Calculated properties

1. MgCdHgSe₃ in P3m1, trigonal: r²SCAN+SOC E_form -0.8 eV/atom
2. CuCo₂Ni in P4/mmm, tetragonal: LAK (remark: doubtful: it includes the strain energy of another functional's geometry) E_form 0.1 eV/atom
3. PbCo2ZrO6 in P4/mmm: GGA-PBE (remark: doubtful: it includes the strain energy of another functional's geometry) E_form -1.6 eV/atom
4. TeMoO₆ in P2₁/m, monoclinic: DFT-LDA (remark: doubtful: it includes the strain energy of another functional's geometry) E_form -1.5 eV/atom
5. Ga₂AsSb in P3m1, trigonal: GGA-PBEsol E_form -0.2 eV/atom
6. TaSTe in P-6m2, hexagonal: MACE-MPA-0 (machine-learned potential) (remark: doubtful: it includes the strain energy of another functional's geometry) E_form -0.6 eV/atom
7. PbSrSn2O6 in Pmm2: GGA-PBEsol (remark: doubtful: it includes the strain energy of another functional's geometry) E_form -1.9 eV/atom
8. AuAg in Pm: MACE-MPA-0 (machine-learned potential) E_form 0.0 eV/atom [measured: Ag0.5Au0.5 (alloy, Fm-3m): formation enthalpy -0.95 kcal/mol, or -0.0412 eV/atom (solid solution)]
9. NiAs in F-43m: r²SCAN (remark: doubtful: it includes the strain energy of another functional's geometry) E_form 0.0 eV/atom [measured: NiAs (hexagonal, P63/mmc): formation enthalpy -72 kJ/mol (298 K)]
10. TaNbRe₂ in C2/m, monoclinic: SCAN (remark: doubtful: it includes the strain energy of another functional's geometry) E_form -0.3 eV/atom
11. Li₂NiCo₃O₈ in R3m, rhombohedral: GGA-PBE E_form -1.2 eV/atom
12. Na₅LiS₆ in Amm2, orthorhombic: WC (remark: doubtful: it includes the strain energy of another functional's geometry) E_form -0.9 eV/atom
13. TiZrO4 in P-4m2: GGA-PBE E_form -3.1 eV/atom [measured: TiZrO4 (Pbcn): formation enthalpy -2024.1 kJ/mol (298 K)]
14. InGaAl₈As₁₀ in Cm, monoclinic: PBE+D3(BJ) (remark: doubtful: it includes the strain energy of another functional's geometry) E_form -0.4 eV/atom
15. Ba₂PbSnO₆ in P4/mmm, tetragonal: GGA-PBEsol E_form -2.0 eV/atom
16. NiZnInSn in P3m1, trigonal: SevenNet-0 (machine-learned potential) E_form -0.2 eV/atom